r2SCAN+rVV10 run on (101)-oriented alpha-cristobalite SiO₂ with 4.9 Q3 Si-OH surface sites per nm², band of the antisymmetric N-C stretch of CH3 bonded to N (mixed with the rock of CH3 bonded to N; skeletal bend at Si bonded to C, two N and O; the lower in wavenumber of 2 such; one mode per cell) at the reacting site after the step O-H* + SiMe2(NMe2)2 → O-SiMe(NMe2)2* + CH4, 1.6 nm² cell (remark: not checked against measurements; the product may have lower forms) finished: infrared intensity (per cell, field normal to the surface) = 4.7 km/mol
DFT-r2SCAN run on hexagonal lanthana, substitutional Al impurity at the La site, charge 0, C3 but nearly C3v symmetry, local vibrational mode: the highest of 3, 2-fold degenerate finished: share of the mode's kinetic energy (on the defect's Al) = 0.43, share of the mode's kinetic energy (on an O 1.80 Å from the defect's Al, the higher in share of 2 such) = 0.18, share of the mode's kinetic energy (on an O 1.79 Å from the defect's Al) = 0.17, share of the mode's kinetic energy (on an O 1.80 Å from the defect's Al, the lower in share of 2 such) = 0.16
optB88-vdW//r2SCAN+rVV10 run on bare ruthenium(0001), reaction [C2H5S]* + HfCp(NMe2)3 → NMe2* + [C2H5S]Hf(C5H5)(NMe2)2 (HfCp(NMe2)3 = (cyclopentadienyl)tris(dimethylamido)hafnium) at a full inhibitor layer of ethanethiol (bound by EtSH → C2H5S* + ½ H2; 6.3 per nm²), 1.57 nm² cell (remark: not checked against measurements; a structure isn't fully relaxed; an inhibitor lifts off the surface, over an unknown barrier; from a constrained structure, not a true saddle) finished: transition-state energy (relative to the separated reactants) = 4.43 eV, activation barrier (from the adsorbed state) = 5.24 eV
B3LYP-D4/C-PCM run on first intermediate in the aqueous cleavage of the Si-Si bond of Si(OH)-Si across the dimer of a nine-atom cage cut from Si(100) and capped with H (a cluster model of silicon) by F⁻, 3 further explicit waters, etchant at 1 mol/L, associative path; at this point: adduct finished: Si-Si distance (bond to the leaving group) = 2.387 Å, Si-F distance (new bond) = 1.842 Å, angle between the new bond and the bond to the leaving group = 87 degrees
RPBE on r2SCAN+rVV10 geometries run on single Mo adatom on a free-standing h-BN monolayer containing a single N vacancy (remark: the same calculation in r2SCAN+rVV10 missed its lab check) finished: binding energy (at its deepest site, against the free atom, positive if bound) = 3.27 eV, energy relative to the free atom (at the transition state for passing through) = -0.10 eV, energy relative to an adatom on the pristine sheet (at its deepest site) = -3.40 eV, energy relative to an adatom on the pristine sheet (at the transition state for passing through) = -0.23 eV
LAK on r2SCAN geometries run on a-InGaZnO (In:Ga:Zn = 5:1:6), O atom (neighbours Zn at 1.94 Å (which has 4 O), Zn at 1.96 Å (4 O), Zn at 1.96 Å (4 O), In at 2.28 Å (6 O); 3.84 Å from the defect) at an O vacancy holding one H (charge +1; as H on metal; the missing O was bonded to 2 In and 2 Zn; nearest metals Zn at 2.0 Å, In at 2.2 Å, Zn at 2.2 Å, In at 2.3 Å and Ga at 3.7 Å) (remark: such values missed their lab check; a learned potential made the glass) finished: quadrupole coupling C_Q of ¹⁷O = 1.51 MHz, field-gradient asymmetry η = 0.61
ωB97X-D3(BJ) run on gaseous Ge(OH)2⁻, doublet, anion of: dihydroxogermanium finished: Hirshfeld charge on the Ge atom = -0.29 e, Hirshfeld charge on each hydroxo ligand = -0.35 e, Hirshfeld spin population on the Ge atom = 0.87, Hirshfeld spin population on each hydroxo ligand = 0.07
r2SCAN+rVV10 run on a-SiCN:H with 39 at.% H (modeled as Si₃₆N₂₂C₂₈H₅₄), one NO molecule, at one cell's bottleneck, in a ring of 13 Si, 10 C and 3 N atoms, centred 1.89 Å from the nearest atom of the undisturbed glass, closest contact N to H 2.14 Å, at the transition state (remark: the glass is a bond-switching model; the search can miss sites where the gas takes an electron or reacts) finished: Bader charge of the molecule = -0.05 e, share of the free molecule's spin that stays on it = 0.97, bond length in the molecule = 1.166 Å, largest displacement of an atom of the glass = 0.77 Å, strain energy of the glass = 0.20 eV
scalar-relativistic Hartree-Fock run on isolated neutral Al–W atom pair, lowest electronic state found, relative to the separate atoms (remark: not checked against measurements; lacks spin-orbit coupling, which matters here) finished: interaction energy (1.5 Å apart) = 16.91 eV, interaction energy (1.6 Å apart) = 11.69 eV, interaction energy (1.8 Å apart) = 5.476 eV, interaction energy (2 Å apart) = 2.330 eV, interaction energy (2.2 Å apart) = 0.774 eV, interaction energy (2.4 Å apart) = -0.015 eV
r2SCAN+rVV10 run on clean α-Al₂O₃(0001) surface, etch step CF4(g) → CF2 (on 1 O) + 2 F (each on 1 Al) (CF4 breaking its C-F bond), 1.37 nm² cell finished: F-C distance at the transition state (a bond that the reaction breaks) = 2.37 Å, lower bound on the transition state's imaginary frequency = 174 cm-1
B2GP-PLYP-D3(BJ)//ωB97X-D3(BJ) run on gaseous Ir(NH2)⁻, doublet, anion of: amidoiridium (remark: spin-contaminated) finished: electronic energy of the quartet relative to the doublet = 0.22 eV
rev-vdW-DF2//r2SCAN+rVV10 run on 2×1-reconstructed clean Si(001), reaction BCl3(g) → BCl2* + Cl* (dissociative adsorption; the two halves go to neighbouring atoms of two dimers in one row) at whichever two nearby dimer atoms give the lowest path (bare Si and bare Si), 2.36 nm² cell (remark: not checked against measurements; a state with two lone dangling bonds may have a lower, spin-polarized form) finished: reaction energy (from the separated reactants to the product) = -1.86 eV
ωB97M-V//ωB97X-D3(BJ) run on MoI₄ + SiH₂Cl₂ → MoClI₃ + SiH₂ClI (gas-phase ligand exchange) (remark: not checked against measurements) finished: activation enthalpy at 298 K (from separated reactants, triplet path) = 82.2 kJ/mol
r2SCAN on r2SCAN+rVV10 geometries run on unsupported 8-cation-layer (101) slab cleaved from ferroelectric o-HfO₂ (Pca21), polar axis c, with 1 × (O²⁻ added on the positive face and O²⁻ taken off on the negative face) per 36 Å² cell (remark: not checked against measurements) finished: energy of the crystal that it was cut from relative to the bulk monoclinic (P21/c) phase = 61.7 meV per cation, vacuum level at the polarization's positive face minus that at its negative face = 1.32 eV
ωB97M-V//r2SCAN+rVV10 run on SnF₄(001) facet, reaction Sn(PMe3)2* + 4 F* → Sn vacancy + SnF4(PMe3)2(g) at a top Sn atom (originally bonded to 6 F), 1.65 nm² cell (remark: not checked against measurements; a state may be metastable) finished: desorption energy of the etch product = 3.95 eV
HSE06 band edges on the r2SCAN+rVV10 line-up run on shorted metal-ferroelectric-metal structure of Pca2_1 Hf₀.₅Zr₀.₅O₂(001) with Ti-terminated TiN(111) as top and bottom electrodes, 8 cation planes thick, ordered alloy, rock-salt TiN strained to fit the film, abrupt single-domain model, polarization counted from cubic fluorite, with 1 O added for each outermost cation at its top interface, polarized away from the top interface (remark: this method missed its lab check; the film became distorted at an interface) finished: electron barrier (interface that the polarization points away from) = 1.88 eV, electron barrier (interface that the polarization points toward) = 0.89 eV, hole barrier (interface that the polarization points away from) = 3.84 eV, hole barrier (interface that the polarization points toward) = 4.83 eV
r2SCAN+rVV10//rev-vdW-DF2 run on MeCp–SiH₂ bond cleavage in adsorbed cyclo[C(CH₃)(SiH₂)CHCHCHCH] on Si-terminated PtSi(011) (both fragments adsorbed, axes b < a < c) (remark: not checked against measurements) finished: reaction energy (each species adsorbed separately) = 0.25 eV
DFT-r2SCAN run on Al substituting for Rh at the asymmetric 52.2° grain boundary (3 -4 0)/(2 -11 10) (Σ75) in CsCl-type RhAl, lowest arrangement found, 3.01 antisite atoms per nm² (remark: not checked against measurements) finished: segregation energy from a substitutional site in bulk RhAl (negative if bound) (mean per antisite atom) = -2.34 eV
r2SCAN+rVV10 run on MeCHO adsorbed on TiN(111), with a full layer of O in the places of the next N, and H on one O in three, coverage 1.08 per nm², intact (remark: an idealized termination) finished: shortest hydrogen bond (O-H···O, from the surface's H to the acceptor) = 1.70 Å, largest change in C-O bond length on adsorption = 0.014 Å, largest change in C-H bond length on adsorption = -0.008 Å, largest change in C-C bond length on adsorption = -0.007 Å
transition-state theory on rev-vdW-DF2//r2SCAN+rVV10 run on bare molybdenum(110), (dimethylamino)dimethyl(3,3,3-trifluoropropyl)silane adsorbed, 1.12 nm² cell, gas at 10 Pa (remark: this method missed its lab check on desorption) finished: log10 of the equilibrium fractional coverage by the intact molecule, ignoring reactions (250 °C) = -4.3
DFT-r2SCAN run on tetragonal BTO (space group P4mm, tetragonal), substitutional Sb impurity at the Ti site (remark: the perfect host is probably unstable at 0 K) finished: distance from the Sb atom to its nearest neighbour, O (charge +1) = 1.97 Å, displacement of the Sb atom from the lattice site (charge +1) = 0.12 Å
CCSD(T)//PBE0-D3(BJ) run on gas-phase reaction ZnHI → ZnI + H finished: bond dissociation enthalpy at 298 K = 328.5 kJ/mol
LAK on r2SCAN geometries run on amorphous InGaZnO4 (cooled at 270 K/ps), O atom (bonded to 2 Ga and 2 Zn at 1.84 to 2.04 Å), defect-free, quenched sample 6 (remark: such values missed their lab check; a learned potential made the glass) finished: quadrupole coupling C_Q of ¹⁷O = -3.06 MHz
DFT-r2SCAN run on Cl_O in amorphous In-Zn oxide (In:Zn = 1:1), at an O site originally bonded to Zn at 1.96 Å, In at 2.09 Å, In at 2.14 Å, Zn at 2.22 Å, Fermi level at the conduction band minimum, against ½Cl2 and ½O2 (remark: a learned potential made the glass; not checked against measurements; one site in one model; in a larger cell the conduction band may take its electrons; includes a lasting rearrangement of the glass) finished: formation energy (charge -1) = 3.24 eV
r2SCAN+rVV10//rev-vdW-DF2 run on surface reaction H₂(ad) → 2 H(ad) on Rh(111) with coadsorbed CH₂CHCH₂ (3.0 nm⁻²), 1.01 nm² cell (remark: the same calculation in rev-vdW-DF2 missed its lab check on clean surfaces' barriers; an adsorbed state may be short-lived; it may split as it lands; the slab's lower magnetic state isn't used) finished: activation barrier from the adsorbed reactant = 0.00 eV
r2SCAN with HSE06 band edges run on tungsten(VI) oxide (WO₃) (space group P2₁/c, monoclinic), F interstitial (remark: a lower state may be missing; the host's gap is unsure; the carriers probably lie mostly on the host's atoms) finished: transition level above valence band (+1/-1) = 1.73 eV, transition level below conduction band (+1/-1) = 1.38 eV
DFT-r2SCAN run on amorphous In-Ga-Zn oxide (In:Ga:Zn = 1:1:2), Zn atom (neighbours O at 1.96, 1.98, 2.03 and 2.03 Å; nearest metal Zn at 3.08 Å; 2.02 Å from the defect) at an O vacancy (charge +1; the missing O was bonded to 2 Ga and 1 Zn; nearest metals Ga at 1.5 Å, Ga at 1.8 Å, Zn at 2.0 Å, In at 3.2 Å and Zn at 3.2 Å) (remark: not checked against measurements; a learned potential made the glass; the structure isn't a minimum in HSE06; the isotropic part lacks core polarization; this form is never the stable one in HSE06) finished: isotropic ⁶⁷Zn hyperfine coupling = -15.8 MHz, principal ⁶⁷Zn hyperfine value (smallest in size) = -12.6 MHz, principal ⁶⁷Zn hyperfine value (middle in size) = -16.7 MHz, principal ⁶⁷Zn hyperfine value (largest in size) = -18.0 MHz
PBEsol on r2SCAN+rVV10 geometries run on Zr-doped rutile TiO₂ (1 Zr replacing Ti in 8 formula units), (101) film clamped to the lattice of SnO2, space group P1, the ideal rutile cell's axes (remark: this method missed its lab check; for one orientation of the dopants) finished: optical permittivity along a = 6.28, optical permittivity along b = 6.26, optical permittivity along c = 7.93
r2SCAN-D4//ωB97X-D3(BJ) run on gas-phase electron-impact dissociative ionization e + CF₃ → CF₂⁺ + F + 2e (remark: not checked against measurements) finished: thermochemical threshold energy at 0 K = 15.00 eV
harmonic transition-state theory on r2SCAN+rVV10//rev-vdW-DF2 run on the reaction Al(CH3)2BrCl* → Al(CH3)BrCl* + CH3* on Al-terminated Al3Ta(110) (remark: the same calculation in rev-vdW-DF2 missed its lab check on barriers; only an estimate, as no saddle converged) finished: log10 of the forward rate constant in s⁻¹ (200 °C) = 1.3, log10 of the forward rate constant in s⁻¹ (300 °C) = 3.1, log10 of the forward rate constant in s⁻¹ (400 °C) = 4.4, log10 of the backward rate constant in s⁻¹ (300 °C, per site at unit coverages) = -1.6
ωB97X-D3(BJ) run on gaseous AlCl3(NH3), name: amminetrichloroaluminium finished: Hirshfeld charge on the Al atom = 0.40 e, Hirshfeld charge on each Cl atom = -0.25 e, Hirshfeld charge on the ammine ligand = 0.35 e
rev-vdW-DF2//r2SCAN+rVV10 run on amorphous Ta₂O₅ surface with an OH density of 4.7 nm⁻², reaction O-H* + Hf(NMe2)4 → O-Hf(NMe2)3* + HNMe2 (Hf(NMe2)4 = tetrakis(dimethylamido)hafnium) at a full inhibitor layer of acetic acid (bound by AcOH + OH* → C2H3O2* + H2O; 3.9 per nm²), less one molecule per cell,, 1.27 nm² cell (remark: not checked against measurements; from a constrained structure, not a true saddle; one patch of a glass that a learned potential made; the slab has a lower form) finished: transition-state energy (relative to the separated reactants) = -1.33 eV